Calculated properties

| Crystal | Symmetry | System | Method | Remark | Result |
|---|---|---|---|---|---|
| HfZrO4 | Pc | Ga on Hf's site, net spin 0 μB at charge -1 and 1 μB at charge -2 | HSE06 | one charge is never the lowest (negative U); the host also self-traps holes; such values missed their lab check | luminescence band width at 0 K for capture of a hole by the defect with charge -2 0.52 eV |
| β-Si3N4 | P63/m | Bi on Si's site, net spin 0 μB at charge -1 and 1 μB at charge -2 | HISS | it has rearranged away from the named sites; such values missed their lab check | luminescence band width at 0 K for capture of a hole by the defect with charge -2 0.53 eV |
| 4H-silicon carbide | #186 | beryllium dopant on a carbon site (Be(C)), at the k site of C, total magnetic moment 1 μ_B for q = +3 and 0 μ_B for q = +2 | DD-r2SCAN | it has rearranged away from the named sites; a lower electronic state was found; such values missed their lab check | spectral width of the emission at T = 0 K (e⁻ capture, initial q = +3) 0.41 eV |
| rutile titanium dioxide | #136 | silver dopant on a titanium site (Ag(Ti)), M_tot = 0 μ_B at q = +1, M_tot = 1 μ_B at q = 0 | HISS | the same atoms are lower as another defect; depends on the cell's size; such values missed their lab check | spectral width of the emission at T = 0 K (e⁻ capture, initial q = +1) 0.64 eV |
| monoclinic hafnium oxide | - | carbon dopant on an oxygen site (C(O)), O site, CN = 3 (Hf), d_avg = 2.08 Å, M = 0 μB (q = +4), 1 μB (q = +3), metastable at q = +4 | HISS | it has rearranged away from the named sites; the host also self-traps holes; such values missed their lab check | luminescence band width at 0 K for capture of a hole by the defect with charge +3 0.58 eV |
| IGZO (InGaZnO4) | #10 | pair made of the oxygen vacancy and a tin dopant on an indium site (V(O)–Sn(In)), ordered-cation model, In site coordinated by 6 O at 2.19 Å on average and O site by 3 In and 1 Zn at 2.12 Å on average, total magnetization 1 μB (q = +2) and 0 μB (q = +1) | HISS | one charge is never the lowest (negative U); the pair isn't bound at some charges; such values missed their lab check | luminescence band width at 0 K for capture of a hole by the defect with charge +1 0.48 eV |
| diamond cubic silicon | #227 | pair made of interstitial iron and zinc on a lattice site (Fe(i)–Zn(Si)), M_tot = 4 μ_B at q = 0, M_tot = 3 μ_B at q = -1 | HISS | such values missed their lab check | spectral width of the emission at T = 0 K (e⁻ capture, initial q = 0) 0.11 eV; luminescence band width at 0 K for capture of a hole by the defect with charge -1 0.10 eV |
| monoclinic gallium oxide | - | arsenic dopant on an oxygen site (As(O)), O site, CN = 3 (Ga), d_avg = 1.91 Å, M = 1 μB (q = 0), 0 μB (q = -1) | HSE06 | one charge is never the lowest (negative U); the host also self-traps holes; such values missed their lab check | luminescence band width at 0 K for capture of a hole by the defect with charge -1 0.46 eV |